Computed values

According to transition-state theory on RPBE//r2SCAN+rVV10, the etch step (*Si)GeF3 + H2O(g) → *SiH + GeF3(OH)(g) (H2O breaking the last Ge-Si back bond) on Si(111), with one H on each top Si atom (1.15 nm² cell) (remark: r2SCAN+rVV10 missed its lab check on barriers) has a log10 of the rate of crossing the barrier in s⁻¹ (from the gas at 1 Torr, per free site, 25 °C) of -36.1, a log10 of the rate of crossing the barrier in s⁻¹ (from the gas at 1 Torr, per free site, 250 °C) of -19.7 and a log10 of the rate of crossing the barrier in s⁻¹ (from the gas at 1 Torr, per free site, 600 °C) of -10.8.

At the transition-state theory on HSE06-D3(BJ)//r2SCAN+rVV10 with a ωB97M-V cluster correction level, the etch step (*O)SiF3 + CF4(g) → *OCF3 + SiF4(g) (CF4 breaking the last Si-O back bond; once the site has reacted with 2 HF) on α-cristobalite SiO2(101) with 4.9 F per nm² (1.63 nm² cell) (remark: r2SCAN+rVV10 missed its lab check on barriers) shows a log10 of the rate of crossing the barrier in s⁻¹ (from the gas at 1 Torr, per free site, 25 °C) of -60.8, a log10 of the rate of crossing the barrier in s⁻¹ (from the gas at 1 Torr, per free site, 250 °C) of -34.2, a log10 of the rate of crossing the barrier in s⁻¹ (from the gas at 1 Torr, per free site, 600 °C) of -19.9 and a log10 of the rate constant of crossing the barrier in s⁻¹ (from the adsorbed state, 25 °C) of -51.4.

According to transition-state theory on RPBE//r2SCAN+rVV10, the reaction SiH3CH3(g) → SiH3* + CH3* (dissociative adsorption) at the two atoms of one dimer (bare Ge and bare Ge) on otherwise H-covered Ge(001)-2×1 (2.56 nm² cell) (remark: r2SCAN+rVV10 missed its lab check on barriers) has a log10 of the rate of crossing the barrier in s⁻¹ (from the gas at 1 Torr, per free site, 300 °C) of -14.2, a log10 of the rate of crossing the barrier in s⁻¹ (from the gas at 1 Torr, per free site, 400 °C) of -11.9 and a log10 of the rate of crossing the barrier in s⁻¹ (from the gas at 1 Torr, per free site, 500 °C) of -10.1.

According to transition-state theory on rev-vdW-DF2//r2SCAN+rVV10, the etch step (*N)SiF3 + H2O(g) → *NH + SiF3(OH)(g) (H2O breaking the last Si-N back bond; once the site has reacted with 2 HF) on amorphous Si3N4 surface bearing 4.3 fluorine atoms and 4.3 NH groups per square nanometer (at the Si that starts bonded to F at 1.57, F at 1.57, F at 1.58 and N at 1.68 Å, whose 1.68 Å bond breaks, 1.16 nm² cell) (remark: r2SCAN+rVV10 missed its lab check on barriers; a higher saddle may lie on the way; its edge-sharing tetrahedra may be unusually reactive; one patch of a glass that a learned potential made; one site of one small amorphous model; the reference surface relaxed to a lower form; the surface is metastable, as it has a lower form) has a log10 of the rate of crossing the barrier in s⁻¹ (from the gas at 1 Torr, per free site, 25 °C) of -8.4, a log10 of the rate of crossing the barrier in s⁻¹ (from the gas at 1 Torr, per free site, 250 °C) of -4.1, a log10 of the rate of crossing the barrier in s⁻¹ (from the gas at 1 Torr, per free site, 600 °C) of -1.6, a log10 of the rate constant of crossing the barrier in s⁻¹ (from the adsorbed state, 25 °C) of -7.7, a log10 of the rate constant of crossing the barrier in s⁻¹ (from the adsorbed state, 250 °C) of 0.8 and a log10 of the rate constant of crossing the barrier in s⁻¹ (from the adsorbed state, 600 °C) of 5.3.

According to transition-state theory on RPBE//r2SCAN+rVV10, the etch step (*Ge)2(*GeH)Si(OH) + HCl(g) → (*Ge)2(*GeH)SiCl + H2O(g) (HCl replacing OH) on Si0.5Ge0.5(100) with Si–OH and Ge–H on every dimer, alternating between the two sides of the row (at the Si that starts bonded to O at 1.66, Ge at 2.39, Ge at 2.39 and Ge at 2.46 Å, whose 1.66 Å bond breaks, 1.22 nm² cell) (remark: r2SCAN+rVV10 missed its lab check on barriers; one random arrangement of the alloy) has a log10 of the rate of crossing the barrier in s⁻¹ (from the gas at 1 Torr, per free site, 25 °C) of -13.4, a log10 of the rate of crossing the barrier in s⁻¹ (from the gas at 1 Torr, per free site, 250 °C) of -6.6 and a log10 of the rate of crossing the barrier in s⁻¹ (from the gas at 1 Torr, per free site, 600 °C) of -3.0.

According to transition-state theory on HSE06-D3(BJ)//r2SCAN+rVV10, the ligand transfer F* + TiCl4 → Cl* + TiFCl3, which hands Cl to a top Al atom (originally bonded to 2 O and 2 F) on amorphous Al2O3 with 7.2×10¹⁴ F atoms/cm² (1.11 nm² cell) (remark: r2SCAN+rVV10 missed its lab check on barriers; a higher saddle may lie on the way; a lower path may exist; much of the barrier may be the way back from a partly reacted state; one patch of a glass that a learned potential made; the products lie above the transition state; the surface is metastable, as it has a lower form) has a log10 of the rate of crossing the barrier in s⁻¹ (from the gas at 1 Torr, per free site, 150 °C) of 2.5, a log10 of the rate of crossing the barrier in s⁻¹ (from the gas at 1 Torr, per free site, 250 °C) of 2.0, a log10 of the rate of crossing the barrier in s⁻¹ (from the gas at 1 Torr, per free site, 350 °C) of 1.8, a log10 of the rate constant of crossing the barrier in s⁻¹ (from the adsorbed state, 150 °C) of 5.8, a log10 of the rate constant of crossing the barrier in s⁻¹ (from the adsorbed state, 250 °C) of 7.3 and a log10 of the rate constant of crossing the barrier in s⁻¹ (from the adsorbed state, 350 °C) of 8.3.